Co1 Ni1 Si1 in F-43m / PW91 / density of states N(E) averaged over approximately EF ± 0.4 eV 1.293 states/eV per atom / spin polarisation near the Fermi level -57.59 % / maximum local spin moment 1.322 Bohr magnetons
Mo3 S8 Sn1 in P-6m2, neutral tin on the sulfur site (site 3 of 4), 36-atom supercell / PBE+D3(BJ) / density of states N(E) averaged over approximately EF ± 0.4 eV 0.250 states/eV per atom